{"compound": "Al2HfMgO6", "space_group": "R3, no. 146", "method": "RPA@r2SCAN", "formation energy per atom [eV atom⁻¹]": -3.38}
{"compound": "Br2I4Na2Pt", "space_group": "P-1, no. 2", "method": "rVV10", "formation energy per atom [eV atom⁻¹]": -1.04}